Computed values

formula	space group	functional	computed VBM–CBM gap [eV]
TiRuPt2Si5	P3m1	WC	0.00